{"compound": "calcium zinc manganese oxide (Ca3ZnMnO6)", "space_group": "R-3c", "system": "In dopant on a Zn site, 1 out of 4", "method": "r²SCAN+rVV10", "remark": "not the ground state; doubtful: the run may have ended in a false, metastable or unconverged electronic or spin state", "theoretical largest energy gap near the Fermi level [eV]": 2.495, "theoretical gap between the highest occupied and lowest unoccupied levels [eV]": 0.000}
{"compound": "francium rubidium telluride (FrRb3Te2)", "space_group": "P-4m2", "method": "r2SCAN meta-GGA", "theoretical largest energy gap near the Fermi level [eV]": 1.969, "theoretical gap between the highest occupied and lowest unoccupied levels [eV]": 1.969}
{"compound": "magnesium nickel oxide (Mg4NiO5)", "space_group": "C2/m", "method": "HSE06 hybrid DFT", "theoretical largest energy gap near the Fermi level [eV]": 5.213, "theoretical gap between the highest occupied and lowest unoccupied levels [eV]": 5.213, "maximum local spin moment [μB]": 1.697}
{"compound": "chalcopyrite CuBSe2", "space_group": "I-42d", "system": "I dopant on a Se site, 1 out of 16", "method": "r²SCAN+rVV10", "theoretical largest energy gap near the Fermi level [eV]": 0.680, "theoretical gap between the highest occupied and lowest unoccupied levels [eV]": 0.680}
{"compound": "rubidium chromium iodide (RbCrI3)", "space_group": "P-1", "system": "neutral vacancy on the Rb sublattice, 30-atom supercell", "method": "ωB97X", "remark": "doubtful: the result may have an error that comes from the set-up or the analysis", "theoretical largest energy gap near the Fermi level [eV]": 4.703}
{"compound": "cadmium zinc telluride (Cd4Zn3Te7)", "space_group": "Imm2", "method": "DD-r²SCANH", "theoretical largest energy gap near the Fermi level [eV]": 1.772, "theoretical gap between the highest occupied and lowest unoccupied levels [eV]": 1.772}
{"compound": "Cs4HCl2Br", "space_group": "P2/m", "system": "Ba dopant on a Cs site (next to 2 Br, 3 Cl and 1 H), 1 out of 16", "method": "HSE06 hybrid DFT", "theoretical largest energy gap near the Fermi level [eV]": 3.878, "theoretical gap between the highest occupied and lowest unoccupied levels [eV]": 0.000}
{"compound": "potassium sodium silver phosphide (KNa2Ag3P2)", "space_group": "R-3m", "system": "neutral Na self-interstitial, 32-atom supercell", "method": "GGA-PBEsol", "theoretical largest energy gap near the Fermi level [eV]": 0.516, "theoretical gap between the highest occupied and lowest unoccupied levels [eV]": 0.000}
{"compound": "calcium molybdenum nitride (Ca2MoN3)", "space_group": "P-1", "method": "HSE12s", "theoretical largest energy gap near the Fermi level [eV]": 1.898, "theoretical gap between the highest occupied and lowest unoccupied levels [eV]": 1.898}
{"compound": "Zn4Cd2S5Se", "space_group": "Pm", "system": "Ga dopant on a Cd site (next to 3 S and 1 Se), 1 out of 4", "method": "EV93", "theoretical largest energy gap near the Fermi level [eV]": 1.676, "theoretical gap between the highest occupied and lowest unoccupied levels [eV]": 0.000}
{"compound": "K2MnSe2", "space_group": "Ibam", "system": "neutral H interstitial, 30-atom cell", "method": "HSE06 hybrid DFT", "remark": "not the ground state", "theoretical largest energy gap near the Fermi level [eV]": 2.064, "theoretical gap between the highest occupied and lowest unoccupied levels [eV]": 2.064, "total magnetic moment per cell [μB]": 29, "maximum local spin moment [μB]": 4.461}
{"compound": "strontium thallium indium iodide (Sr2TlInI6)", "space_group": "R3", "system": "neutral vacancy on the Sr sublattice (site 1 of 2), 30-atom supercell", "method": "HSE06 hybrid DFT", "theoretical largest energy gap near the Fermi level [eV]": 1.994, "theoretical gap between the highest occupied and lowest unoccupied levels [eV]": 1.994}
{"compound": "cadmium sulfide (CdS)", "space_group": "R3m", "system": "neutral vacancy on the S sublattice (site 3 of 4), 32-atom supercell", "method": "TASK", "theoretical largest energy gap near the Fermi level [eV]": 2.369, "theoretical gap between the highest occupied and lowest unoccupied levels [eV]": 2.369, "experiment": "undoped CdS (phase not stated): band gap 2.4 eV (direct, bulk)"}
{"compound": "O1-NiO2", "space_group": "P-3m1", "system": "Cd dopant on a Ni site, Cd doping level: 16.7%", "method": "LDA+U", "remark": "doubtful", "theoretical largest energy gap near the Fermi level [eV]": 0.428}
{"compound": "indium aluminum arsenide (In3AlAs4)", "space_group": "P3m1", "system": "neutral antisite In on the Al sublattice, 32-atom supercell", "method": "HSE06 hybrid DFT", "theoretical largest energy gap near the Fermi level [eV]": 0.836, "theoretical gap between the highest occupied and lowest unoccupied levels [eV]": 0.836}
{"compound": "Ti3SiO8", "space_group": "Pm", "system": "neutral vacancy on the O sublattice (site 4 of 8), 24-atom supercell", "method": "HSE06 hybrid DFT", "theoretical largest energy gap near the Fermi level [eV]": 3.615, "theoretical gap between the highest occupied and lowest unoccupied levels [eV]": 1.115, "total magnetic moment per cell [μB]": 2, "maximum local spin moment [μB]": 0.652}
{"compound": "ZnGeO3 ilmenite", "system": "Be dopant on a Zn site, 1 out of 8", "method": "HSE06 hybrid DFT", "theoretical largest energy gap near the Fermi level [eV]": 4.564, "theoretical gap between the highest occupied and lowest unoccupied levels [eV]": 4.564}
{"compound": "NaAg3HfS4", "space_group": "P-43m", "system": "Hg substituting for Na, 1 in 4", "method": "HSE06 hybrid DFT", "theoretical largest energy gap near the Fermi level [eV]": 1.279, "theoretical gap between the highest occupied and lowest unoccupied levels [eV]": 0.882, "total magnetic moment per cell [μB]": 1, "maximum local spin moment [μB]": 0.393}
{"compound": "calcium magnesium titanium oxide (CaMg2Ti2O7)", "space_group": "Imm2", "system": "La dopant on a Ca site, 1 out of 4", "method": "HSE06 hybrid DFT", "remark": "doubtful: a hybrid seldom loses a moment, so this one has probably kept a false state from its start", "theoretical largest energy gap near the Fermi level [eV]": 3.803, "theoretical gap between the highest occupied and lowest unoccupied levels [eV]": 0.000, "total magnetic moment per cell [μB]": 0.000, "maximum local spin moment [μB]": 0.000}
{"compound": "thortveitite-type Sc2Ge2O7", "space_group": "C2/m", "system": "Y dopant on a Sc site, 1 out of 6", "method": "HSE06 hybrid DFT", "theoretical largest energy gap near the Fermi level [eV]": 6.192, "theoretical gap between the highest occupied and lowest unoccupied levels [eV]": 6.192}
{"compound": "rubidium sodium beryllium fluoride (Rb3NaBe2F8)", "space_group": "P-3m1", "method": "r2SCAN meta-GGA", "theoretical largest energy gap near the Fermi level [eV]": 7.767, "theoretical gap between the highest occupied and lowest unoccupied levels [eV]": 7.767}
{"compound": "BaSe2Mo2O11", "space_group": "Cmc2_1", "system": "neutral vacancy on the O sublattice (site 2 of 6), 32-atom supercell", "method": "HSE06@PBE", "theoretical largest energy gap near the Fermi level [eV]": 3.029, "theoretical gap between the highest occupied and lowest unoccupied levels [eV]": 1.155}
{"compound": "YK3B2O6", "space_group": "Pnnm", "system": "Al dopant on a B site, Al doping level: 12.5%", "method": "GGA-PBEsol", "theoretical largest energy gap near the Fermi level [eV]": 2.922, "theoretical gap between the highest occupied and lowest unoccupied levels [eV]": 2.922}
{"compound": "Sr2B2S5", "space_group": "P1", "system": "neutral vacancy on the Sr sublattice (10-fold site), 36-atom supercell", "method": "r²SCAN+D3(BJ)", "theoretical largest energy gap near the Fermi level [eV]": 2.241, "theoretical gap between the highest occupied and lowest unoccupied levels [eV]": 0.098}
{"compound": "MgCaSrPSb", "space_group": "Cmc2_1", "system": "neutral vacancy on the Sr sublattice, 30-atom supercell", "method": "LAK", "theoretical largest energy gap near the Fermi level [eV]": 1.348, "theoretical gap between the highest occupied and lowest unoccupied levels [eV]": 0.000}
{"compound": "Al3InP3As", "space_group": "P1", "system": "Ge dopant on an Al site (site 2 of 3), 1 out of 12", "method": "HSE06 hybrid DFT", "theoretical largest energy gap near the Fermi level [eV]": 1.949, "theoretical gap between the highest occupied and lowest unoccupied levels [eV]": 0.000}
{"compound": "rubidium terbium sulfide (RbTbS2)", "space_group": "R-3m", "method": "HSE06 hybrid DFT", "remark": "doubtful: the k-points may have missed a band edge, or a crossing of bands", "theoretical largest energy gap near the Fermi level [eV]": 3.909, "theoretical gap between the highest occupied and lowest unoccupied levels [eV]": 3.909}
{"compound": "In5Ga3P8", "space_group": "R3m", "system": "Al substituting for Ga (site 1 of 3), 11.1% Al", "method": "HSE06 hybrid DFT", "theoretical largest energy gap near the Fermi level [eV]": 1.456, "theoretical gap between the highest occupied and lowest unoccupied levels [eV]": 1.456}
{"compound": "AlGaCu2S2Se2", "space_group": "C2", "system": "Cl dopant on a S site, Cl doping level: 12.5%", "method": "HSE06 hybrid DFT", "theoretical largest energy gap near the Fermi level [eV]": 0.900, "theoretical gap between the highest occupied and lowest unoccupied levels [eV]": 0.702, "total magnetic moment per cell [μB]": 1, "maximum local spin moment [μB]": 0.315}
{"compound": "Cd7S2Te5", "space_group": "R3m", "system": "neutral vacancy on the Te sublattice (site 4 of 5), 42-atom supercell", "method": "r2SCAN meta-GGA", "theoretical largest energy gap near the Fermi level [eV]": 0.555, "theoretical gap between the highest occupied and lowest unoccupied levels [eV]": 0.555}
{"compound": "tin sulfide (SnS2)", "space_group": "R-3m", "system": "Cr dopant on a Sn site (site 1 of 2), 1 out of 12", "method": "LDA+U", "remark": "doubtful: the moment doesn't fit the electron count, so bands are partly filled on this k-mesh", "theoretical largest energy gap near the Fermi level [eV]": 0.794, "theoretical gap between the highest occupied and lowest unoccupied levels [eV]": 0.000, "experiment": "SnS2 (P-3m1): band gap 2.28 eV (single crystal, p-type, halogen-free vapor transport, 5% excess sulfur)"}
{"compound": "RbScIn2Cl6", "space_group": "R3", "system": "Pt substituting for In (site 2 of 2), 1 in 6", "method": "HSE06 hybrid DFT", "theoretical largest energy gap near the Fermi level [eV]": 2.083, "theoretical gap between the highest occupied and lowest unoccupied levels [eV]": 0.000, "total magnetic moment per cell [μB]": 1, "maximum local spin moment [μB]": 0.665}